Computed values

formula	symmetry	theory	result
ordered Pd2Sn0.5Ge0.5	Pnma	DFT-r2SCAN	plasma frequency 4.29 eV; rms Fermi velocity 7.49 ×10⁵ m/s; resistivity times mean free path 21.0 ×10⁻¹⁶ Ω m²; lowest plasma frequency 3.97 eV; highest plasma frequency 4.82 eV; resistivity times mean free path along best axis 16.5 ×10⁻¹⁶ Ω m²
Pd13Te3	Fd-3m	DFT-r2SCAN	plasma frequency 3.62 eV; rms Fermi velocity 3.89 ×10⁵ m/s; resistivity times mean free path 15.9 ×10⁻¹⁶ Ω m²
LaMg4Ni2	Cmmm	DFT-r2SCAN	plasma frequency 4.64 eV; rms Fermi velocity 5.31 ×10⁵ m/s; resistivity times mean free path 12.8 ×10⁻¹⁶ Ω m²; lowest plasma frequency 4.25 eV; highest plasma frequency 4.97 eV; resistivity times mean free path along best axis 11.5 ×10⁻¹⁶ Ω m²
YFe2O4	C2/m	r2SCAN+U	plasma frequency 1.76 eV; rms Fermi velocity 3.04 ×10⁵ m/s; resistivity times mean free path 48.3 ×10⁻¹⁶ Ω m²; lowest plasma frequency 0.03 eV; highest plasma frequency 3.02 eV; resistivity times mean free path along best axis 16.4 ×10⁻¹⁶ Ω m²
L21 Pd2MnAl	-	DFT-r2SCAN	plasma frequency 7.38 eV; rms Fermi velocity 8.63 ×10⁵ m/s; resistivity times mean free path 8.07 ×10⁻¹⁶ Ω m²; spin polarisation of current 26 %
La3Rh2Cu2Si4	Immm	DFT-r2SCAN	plasma frequency 3.25 eV; rms Fermi velocity 3.86 ×10⁵ m/s; resistivity times mean free path 19.0 ×10⁻¹⁶ Ω m²; lowest plasma frequency 3.15 eV; highest plasma frequency 3.35 eV; resistivity times mean free path along best axis 17.2 ×10⁻¹⁶ Ω m²
IrNb4Se10	P-1	r2SCAN+rVV10	plasma frequency 1.38 eV; rms Fermi velocity 2.13 ×10⁵ m/s; resistivity times mean free path 59.5 ×10⁻¹⁶ Ω m²; lowest plasma frequency 0.41 eV; highest plasma frequency 2.18 eV; resistivity times mean free path along best axis 25.3 ×10⁻¹⁶ Ω m²
Na3CuAs3	C2/m	DFT-r2SCAN	plasma frequency 2.61 eV; rms Fermi velocity 4.69 ×10⁵ m/s; resistivity times mean free path 34.5 ×10⁻¹⁶ Ω m²; lowest plasma frequency 1.89 eV; highest plasma frequency 3.39 eV; resistivity times mean free path along best axis 21.0 ×10⁻¹⁶ Ω m²
YbF2	P42/mnm	DFT-r2SCAN	plasma frequency 1.67 eV; rms Fermi velocity 1.34 ×10⁵ m/s; resistivity times mean free path 66.0 ×10⁻¹⁶ Ω m²; lowest plasma frequency 1.64 eV; highest plasma frequency 1.68 eV; resistivity times mean free path along best axis 64.2 ×10⁻¹⁶ Ω m²
La3IrNSe	P21/m	r2SCAN+rVV10	plasma frequency 2.16 eV; rms Fermi velocity 3.23 ×10⁵ m/s; resistivity times mean free path 36.9 ×10⁻¹⁶ Ω m²; lowest plasma frequency 1.76 eV; highest plasma frequency 2.38 eV; resistivity times mean free path along best axis 29.9 ×10⁻¹⁶ Ω m²
Sc3ZrZn2	P4/mmm	DFT-r2SCAN	plasma frequency 3.27 eV; rms Fermi velocity 3.01 ×10⁵ m/s; resistivity times mean free path 15.2 ×10⁻¹⁶ Ω m²; lowest plasma frequency 2.30 eV; highest plasma frequency 3.66 eV; resistivity times mean free path along best axis 12.6 ×10⁻¹⁶ Ω m²
V11W2	R-3m	DFT-r2SCAN	plasma frequency 2.58 eV; rms Fermi velocity 2.48 ×10⁵ m/s; resistivity times mean free path 21.0 ×10⁻¹⁶ Ω m²; lowest plasma frequency 2.51 eV; highest plasma frequency 2.71 eV; resistivity times mean free path along best axis 20.2 ×10⁻¹⁶ Ω m²